compound  space group  system  method  remark  result
intermetallic ScZrNi2  #225  -  GAM  -  E_f -0.31 eV atom⁻¹
Sn4SeS3  #8  -  rev-vdW-DF2  -  atomic volume 25.0 A^3/atom
tantalum monoxide (TaO)  #221  (110) facet, 15.8 Å thick film  HISS  -  density of electronic states g(E) within roughly 0.2 eV on either side of the Fermi level 0.215 states/eV per atom
intermetallic Au3Ag2In  #187  neutral In on the Ag site (In_Ag), calculated in a cell of 24 atoms  HSE12s  -  density of electronic states g(E) within roughly 0.4 eV on either side of the Fermi level 0.236 states/eV per atom
intermetallic BaMgZn2Ga2  #164  -  LDA  -  density of electronic states g(E) within roughly 0.4 eV on either side of the Fermi level 0.451 states/eV per atom
rubidium thallium cadmium selenide RbTlCdSe2  #12  (010) facet, 8.8 Å thick film  PBEsol+D3(BJ)  -  electron affinity χ 2.12 eV
intermetallic ZrCu3(0001) surface  #194  8.4 Å thick film  GAM  -  density of electronic states g(E) within roughly 0.2 eV on either side of the Fermi level 0.863 states/eV per atom
HfGe2  P6222  (0001) surface, 11.6 Å film  r2SCAN+SOC  -  vacuum work function 3.84 eV
Y5ScAl4  P4/mmm  (110) surface, 10.1 Å film  BEEF-vdW  -  vacuum work function 3.55 eV
intermetallic ZrAu2  -  (100)-oriented film, slab thickness of about 7 Å  HSE12s  -  vacuum work function 4.04 eV
barium yttrium sulfide BaY2S3  #164  Ta on the Y site (Ta_Y), 1/8 substitution  HSE06  -  density of electronic states g(E) within roughly 0.4 eV on either side of the Fermi level 0.317 states/eV per atom
intermetallic CaPd4Au8  #12  neutral O interstitial (O_i), vs. pure elements, 26 atoms/cell  TM  doubtful: it includes the strain energy of another functional's geometry  E_f -0.47 eV
Ga2S2Te  #109  Bi on the Te site (Bi_Te), 1/8 substitution  r2SCAN  -  calculated maximum bandgap in the neighbourhood of the Fermi energy 1.183 eV; calculated energy of the lowest unoccupied state relative to the highest occupied state 1.183 eV
barium strontium titanium oxide Ba3Sr3TiO8  #12  -  HSE06  doubtful: two programs disagree under PBEsol  E_mix (ref. Sr6TiO8 and Ba6TiO8, both Fm-3m) 26.72 meV atom⁻¹
iridium ruthenium oxide IrRuO4  #14  -  r2SCAN  -  Ru–neighbour distance averaged over the 6 closest atoms 1.985 Å; Ir–neighbour distance averaged over the 6 closest atoms 2.004 Å
indium aluminum nitride In3AlN4  #31  neutral N vacancy defect (Vac_N) (site 1 of 4), vs. pure elements, 32 atoms/cell  PBEsol  -  E_f 1.45 eV
BaGd2PdO5  P4/mbm  -  HSE06  -  calculated band gap Eg 4.06 eV
La2CoPt3Ge4  C222  -  HISS  -  density of electronic states g(E) within roughly 0.4 eV on either side of the Fermi level 0.355 states/eV per atom; near-EF spin polarization -4.93 %; largest local spin magnetic moment μ_spin 1.929 Bohr magnetons
D019 Ti3Sn  P63/mmc  Pt substituting for Sn, 16.7% Pt  HSE06  doubtful: the average over energy may be far from the value at the Fermi level itself, and can even change the other way  density of electronic states g(E) within roughly 0.4 eV on either side of the Fermi level 0.681 states/eV per atom
RuPN  #31  -  r2SCAN  doubtful  E_f -0.30 eV atom⁻¹
intermetallic MnRhNiAl  #216  -  TM  -  density of electronic states g(E) within roughly 0.2 eV on either side of the Fermi level 0.500 states/eV per atom; Fermi velocity averaged over the Fermi surface 4.473 10⁵ m/s; near-EF spin polarization -11.51 %; largest local spin magnetic moment μ_spin 3.532 Bohr magnetons
magnesium silver chloride MgAgCl3  #148  -  PBEsol  -  K0 44 GPa
intermetallic Y3PdAl5  #157  neutral Pd on the Y site (Pd_Y), vs. pure elements, 27 atoms/cell  vdW-DF2  doubtful: it includes the strain energy of another functional's geometry  E_f 0.99 eV
intermetallic AgAu2Sn  #36  -  HSE12s  doubtful: it relaxed to a cell whose proportions differ from the given one's by over 8%  calculated band gap Eg 0.00 eV